Simulation summary

r2SCAN+rVV10 predicts that C18H14FN3O2S2 (space group P-1, no. 2) has a NN C–H separation of 1.08 Å, a NN C–O separation of 1.22 Å, a NN C–N separation of 1.31 Å, a NN C–F separation of 1.35 Å, a distance between nearest carbon atoms of 1.38 Å and a NN C–S separation of 1.73 Å.
DFT-r2SCAN predicts that AlIr4Mn3 (space group Pmmm, no. 47) has a mean Bader basin volume V_Bader of Mn of 9.3 Å³, a mean Bader basin volume V_Bader of Ir of 19.6 Å³ and a mean Bader basin volume V_Bader of Al of 4.3 Å³.